Calculated properties

crystal  symmetry  case  functional  remark  result
Zr-site vacancy in a-Zr41Si11N48  -  mean over sites  PBEsol on r²SCAN geometries  not checked against measurements; a learned potential made the glass; sites were chosen for an easy hop of the host's atom  energy of formation with respect to bulk Zr 3.79 eV
SnO2 (P42/mnm) with W on 3.12% of the Sn sites (8.6×10²⁰ cm⁻³)  -  periodic array of neutral dopants, at the undoped r2SCAN lattice, no spin-orbit coupling  LAK on r²SCAN geometries  not checked against measurements  calculated mean energy of the majority-spin W d level in the gap (above the valence band edge) 1.51 eV; calculated bottom of the majority-spin W d level in the gap (above the valence band edge) 1.50 eV; calculated top of the majority-spin W d level in the gap (above the valence band edge) 1.52 eV; filling of the majority-spin W d level in the gap 100 %; share on W of the majority-spin W d level in the gap 70 %
monoclinic HfO2  P21/c  interstitial Ag, net spin 0 μB at charge +3 and 1 μB at charge +2  HISS  such barriers missed their lab check, and real ones can be far lower  Eb,n (classical, CC diagram, q = +3 before capture) 2.46 eV
Si  Fd-3m  ordered alloy with Ge on 1 of 16 Si sites, neutral Si15Ge cell of symmetry F-43m, in shear on (111) along [11-2], other stresses relaxed  HSE06 on r²SCAN geometries  not checked against measurements; a rough estimate, from a coarse k-mesh; earlier instabilities weren't tested  theoretical shear strength estimated at the r2SCAN peak-stress strain 9.64 GPa
AlMe2Cl adsorbed on GaN(0001), with three F for every four top Ga atoms  -  coverage 0.95 per nm², reacted: split into AlC2H6 (on F and Ga) and Cl (on Ga), 1 Al-Cl bond opened  ωB97M-V//r²SCAN+rVV10  not checked against measurements; the slab has an unscreened polarization field; counts from the monomer, though the vapour can be largely dimers; other products may be lower  reactive chemisorption energy, gas-phase reference (negative = exothermic) -3.98 eV
GaAs (F-43m) with Si on 3.12% of the Ga sites (6.9×10²⁰ cm⁻³)  -  periodic array of neutral dopants, at the undoped r2SCAN lattice, no spin-orbit coupling  DFT (r2SCAN)  not checked against measurements; the sampled k-points may miss some valleys  height of the Fermi level above the conduction band bottom 0.722 eV
CH3CC adsorbed on the (110) facet of Mo5Si3 with Si as the terminating layer  -  -  rev-vdW-DF2  -  q_ads (Bader) -1.22 e; work function shift on adsorption at 1 adsorbate per 1.01 nm² -0.40 eV; highest harmonic wavenumber of the adsorbate 3012 1/cm
gas-phase reaction SiH3(StBu) → SiH3 + StBu  -  -  a collision-limit estimate on ωB97M-V//PBE0-D3(BJ)  not checked against measurements  upper bound on log10(k∞/s⁻¹) at 200 °C -21.1; upper bound on log10(k∞/s⁻¹) at 300 °C -14.3; upper bound on log10(k∞/s⁻¹) at 400 °C -9.4
bare anatase TiO2(101)  -  surface Ti atom (bonded to 5 O, and to N of the adsorbate; 0.4 Å below the adsorbate-free surface's top heavy atom) beside the adsorbed product of the step SiMe3(NMe2) → SiMe3* + NMe2*, coverage 0.86 per nm²  HSE06 ΔSCF on r²SCAN+rVV10 geometries  its lab check passed, but had no case like this; the product may have lower forms; less sure for a transition metal in a compound  Ti 2p3/2 binding energy shift relative to the substrate peak -0.63 eV
the transition state in the aqueous oxidation of the Si-H bond of SiH2(SiH3)-H (a cluster model of silicon) by H2O2  -  3 further explicit waters, etchant at 1 mol/L, one-step oxidation; at this point: Si-O forms, H-O forms, Si-H breaks and O-O breaks  B3LYP-D4/C-PCM  -  Si(central)–H(leaving) bond length 1.560 Å; imaginary frequency magnitude 665 1/cm; length of the forming Si–O bond 1.864 Å; bond angle between the attacking and departing groups 61 °
[In(C3H2O4)2(H2O)2]⁻(aq)  -  octahedral, singlet, ligand bound by 4 carboxyl O; ligand, in any protonation state: malonate  B3LYP-D4/C-PCM with no outer waters  a structure keeps a stray imaginary mode  O–H bond length for the most positively charged H 0.973 Å; zero-point vibrational energy 414.0 kJ mol⁻¹; number of atoms directly bonded to the indium atom 6
polar orthorhombic (Pca21) ZrO2 with Fe on 12.5% of the cation sites and compensating vacancies on 3.12% of the O sites  -  stress-free, one quasi-random Zr28Fe4O62 cell, single domain, axis 1 the long one and 3 along the polarization as counted from fluorite  r²SCAN+rVV10  not checked against measurements  d33 -2.2 pm/V; d31 -2.2 pm/V; d32 -4.4 pm/V; d15 -2.2 pm/V; d24 10.8 pm/V; d33,f (clamped film, along c) -4.24 pm/V